Computed values

According to r2SCAN, tantalum monocarbide [Fm-3m] (tensile loading in the [110] direction, uniaxial stress state) (remark: past the first instability in r2SCAN) has a true stress σ at a tensile strain of 10% of 39.8 GPa, a true stress σ at a tensile strain of 12.5% of 45.9 GPa, a true stress σ at a tensile strain of 15% of 50.4 GPa, a true stress σ at a tensile strain of 17.5% of 53.5 GPa, a true stress σ at a tensile strain of 20% of 55.1 GPa and a true stress σ at a tensile strain of 22.5% of 56.5 GPa.
According to RPBE, gallium antimonide [F-43m] (uniaxial tension along [100] superimposed on a constant hydrostatic tensile stress of 2 GPa, other stress components relaxed, stress and strain relative to the hydrostatic state) has a true stress σ at a tensile strain of 1% of 0.49 GPa, a true stress σ at a tensile strain of 2.5% of 1.22 GPa, a true stress σ at a tensile strain of 5% of 2.41 GPa, a true stress σ at a tensile strain of 7.5% of 3.52 GPa, a true stress σ at a tensile strain of 10% of 4.57 GPa and a true stress σ at a tensile strain of 12.5% of 5.50 GPa.
At the RPBE level, zirconium mononitride [Fm-3m] (tensile loading in the [211] direction, uniaxial stress state) shows a true stress σ at a tensile strain of 15% of 30.5 GPa and a true stress σ at a tensile strain of 17.5% of 29.7 GPa.
According to RPBE, platinum dialuminide [Fm-3m] (CaF2-type, uniaxial tensile stress along [111] superimposed on a fixed hydrostatic pressure of 8 GPa, other stresses relaxed, stress and strain measured from the pressurized state) (remark: past the first instability in r2SCAN) has a true stress σ at a tensile strain of 10% of 10.1 GPa, a true stress σ at a tensile strain of 12.5% of 11.4 GPa, a true stress σ at a tensile strain of 15% of 13.1 GPa, a true stress σ at a tensile strain of 17.5% of 14.4 GPa, a true stress σ at a tensile strain of 20% of 15.3 GPa and a true stress σ at a tensile strain of 22.5% of 16.9 GPa.
At the r2SCAN level, zirconium disilicide [Cmcm] (C49 phase (c < a < b setting), uniaxial tension along [001], lateral stresses relaxed) (remark: past the first instability in r2SCAN) shows a true stress σ at a tensile strain of 25% of 28.4 GPa and a true stress σ at a tensile strain of 27.5% of 28.0 GPa.
According to RPBE, cobalt [P6_3/mmc] (uniaxial strain εzz, z ⊥ (10-10), εxx = εyy = εxy = 0) (remark: past the first instability in PBEsol) has a true stress σ at a tensile strain of 15% of 26.4 GPa, a true stress σ at a tensile strain of 18% of 28.0 GPa, a true stress σ at a tensile strain of 21% of 29.1 GPa, a true stress σ at a tensile strain of 24% of 29.8 GPa, a true stress σ at a tensile strain of 27% of 30.2 GPa and a true stress σ at a tensile strain of 30% of 30.1 GPa.
According to PBEsol, an ordered alloy with arsenic at a site fraction x = 1/16 on the tungsten sublattice of tungsten [Im-3m] (neutral W15As supercell, space group Pm-3m, uniaxial tension along [100], transverse stresses relaxed) has a true stress σ at a tensile strain of 1% of 3.32 GPa, a true stress σ at a tensile strain of 2.5% of 7.88 GPa, a true stress σ at a tensile strain of 5% of 14.1 GPa, a true stress σ at a tensile strain of 7.5% of 18.9 GPa, a true stress σ at a tensile strain of 10% of 22.1 GPa and a true stress σ at a tensile strain of 12.5% of 23.7 GPa.
At the RPBE level, trinickel silicide [Pm-3m] (L1_2 structure, uniaxial tension along [110], all other stress components relaxed) shows a true stress σ at a tensile strain of 1% of 2.54 GPa and a true stress σ at a tensile strain of 2.5% of 5.75 GPa.